Simulation summary

GaNb<sub>6</sub>Pt (I4/mmm, no. 139) | PET-MAD-S 1.6 (machine-learned potential) | V/N 17 A^3/atom